{"compound": "MgZnC3", "space_group": "P2/m, #10", "system": "1/1 superlattice", "method": "DFT-r2SCAN", "ΔHf [eV per atom]": 0.25}
{"compound": "LiMgYAg", "space_group": "F-43m, #216", "system": "1/1 superlattice", "method": "PET-OMAD-S (machine-learned potential)", "ΔHf [eV per atom]": -0.09}
{"compound": "Ti3Si", "space_group": "Pmmn", "method": "AM05", "ΔHf [eV per atom]": -0.54}
{"compound": "HfNiCuAl", "space_group": "P-3m1, #164", "method": "DFT-r2SCAN", "ΔHf [eV per atom]": -0.52}
{"compound": "Mo2Cu3Ni3", "space_group": "P-6m2, #187", "method": "MACE-MPA-0 (machine-learned potential)", "ΔHf [eV per atom]": 0.16}
{"compound": "PbSnSe2", "system": "sheet", "method": "PET-MAD-S 1.6 (machine-learned potential)", "remark": "doubtful: it includes the strain energy of another functional's geometry", "ΔHf [eV per atom]": -0.38}
{"compound": "HfZrCu2Ga2", "space_group": "P-3m1", "system": "1 + 1 superlattice", "method": "OFR2", "ΔHf [eV per atom]": -0.44}
{"compound": "CaRu2SiGe", "space_group": "I4mm", "method": "SCAN", "remark": "doubtful: it includes the strain energy of another functional's geometry", "ΔHf [eV per atom]": -0.67}